Task: estimate the r2SCAN meta-GGA result for In substituting for Cd (site 1 of 3) in Cd3Zn4SSe6 [Cm] (11.1% In).
Answer: lattice constant a 13.72 Å, lattice constant b 4.097 Å, lattice constant c 12.46 Å, mean distance from the doped site to its 4 nearest neighbours 2.689 Å and change in volume per atom 0.916 %

Q: What does r2SCAN meta-GGA give for cobalt palladium silicide (Co2PdSi2) [P4/mbm]?
A: The lattice constant a is 6.626 Å, the lattice constant c is 2.624 Å, the density is 8.084 g/cm³, the mean distance to the nearest neighbour is 2.377 Å and the shortest distance between two atoms is 2.341 Å.